Compound, System, Functional, Remark, Shortest Ni-Mo distance from the solute [Å], Shortest Ni-Ta distance from the solute [Å], Bader charge of the Ni solute [e], Hirshfeld magnetic moment of the Ni solute [μB], Voronoi volume of the Ni solute [Å³]
"Ni at the Mo/TaN coincidence phase boundary, (110) plane of Mo against the Ta-terminated (0001) plane of WC-type TaN", "most stable solute position, Γ = 1/1.05 atoms/nm², 15:14 interface supercell, twisted by 0.4°, TaN lattice strained 1.4% and -0.7%", DFT-r2SCAN, "an idealized interface, with no sites tried inside the TaN", 2.62, 2.70, -0.62, 0.00, 15.9